DFT results

Calculations on Sr adatom on a free-standing 1T-SnS2 monolayer with a nearest-neighbour S divacancy across the layer, one vacancy in the top and one in the bottom face with RPBE on r2SCAN+rVV10 geometries (remark: the same calculation in r2SCAN+rVV10 missed its lab check; may not be converged) yield an energy difference between the penetration transition state and an adatom on the pristine sheet, positive if the transition state is higher of 1.22 eV.